Computed values

crystal  symmetry  theory  remark  formation energy [eV per atom]
Zr4TaC5  I4/mmm  LDA  -  -0.89
GeSi11C2  R3m  PBE  doubtful: it includes the strain energy of another functional's geometry  0.27